First-principles data

We ran WC on Al2TaC2 in C2/c and found that its DOS within ~0.2 eV of EF is 0.257 states/eV per atom.
We ran TM on Sr3AsClBr2 in #123 and found that its enthalpy of formation is -2.0 eV atom⁻¹.
When Ge3Ga2Se3Te3 in #160 is calculated with TM, the theoretical E_gap is 0.0 eV.
We ran DFT (PBEsol) on Cd3MgS2Te2 in #6 and found that its enthalpy of formation is -0.6 eV atom⁻¹.
We ran r2SCAN meta-GGA on IrPtRh4Ni2Al8 in #44 and found that its DOS within ~0.4 eV of EF is 0.437 states/eV per atom.
We ran HSE06 hybrid DFT on MoZn in #139 (+2% biaxial strain in the (100) plane, other dimensions held) and found that its theoretical E_gap is 0.0 eV.
When FeIr8 in #139 (+2% biaxial strain in the (001) plane) is calculated with SevenNet-0 (machine-learned potential), the strain energy Es is 7.155 meV/atom and the mean in-plane stress (negative in compression) is 3.814 GPa.
We ran r2SCAN+D3(BJ) on C8H18N2Te4 in #12 (+0.75% biaxial strain in the (100) plane) and found that its volume is 14 A^3/atom.
When Ag4Zn2TiGeS8 in #5 is calculated with AM05, the theoretical lowest direct band-gap energy E_dir is 1.516 eV.
We ran PBEsol+D3(BJ) on CdAg3 in #63 (remark: doubtful: it includes the strain energy of another functional's geometry) and found that its enthalpy of formation is 0.0 eV atom⁻¹.
We ran DFT (PBEsol) on Fe3Ir8 in #12 (+2.25% shear strain between [001] and [010]) and found that its DOS within ~0.4 eV of EF is 1.056 states/eV per atom, its DOS spin polarization near EF is 1.08 %, its highest spin moment of any atom is 2.350 μ_B, its strain energy Es is 4.580 meV/atom and its shear stress τ is 4.949 GPa.
We ran LDA+SOC on Mn4C in Pm-3m (on the lattice of Mn4N) and found that its DOS within ~0.2 eV of EF is 1.969 states/eV per atom, its highest spin moment of any atom is 3.265 μ_B and its maximum absolute local orbital moment is 0.029 μ_B.
We ran PET-OMat-S (machine-learned potential) on ZrRuSb in #157 and found that its lowest optical phonon frequency at Γ (imaginary shown as negative) is 65.34 cm⁻¹.
When Ni6HfGe4 in P-6m2 is calculated with PET-OMat-S (machine-learned potential), the Voigt–Reuss–Hill shear modulus is 54.69 GPa, the Young's modulus (Voigt–Reuss–Hill average) is 147.7 GPa, the elastic tensor component C11 is 222.9 GPa, the elastic tensor component C12 is 130.7 GPa, the elastic tensor component C13 is 134.3 GPa and the elastic tensor component C33 is 236.8 GPa.
When BaZrN2 in #166 is calculated with r2SCAN meta-GGA, the theoretical density is 6.691 g/cm3, the mean nearest-neighbor separation is 2.418 Å, the a-axis lattice constant is 3.415 Å, the lattice constant c is 18.91 Å and the mean distance between the barium site and the 6 closest atoms is 2.797 Å.
We ran DFT (PBEsol) on cadmium diarsenide in #98 (remark: doubtful: the gap is so narrow that the bands may be inverted) and found that its me* is 0.20 m_0. As measured, CdAs2 (I4122) has an electron mass of 0.2 m_e.